Crystal  Space group  Functional  Remark  Net magnetic moment [μB/atom]
ErScPt2  Fm-3m  GGA-PBE  4f moments left out  0.0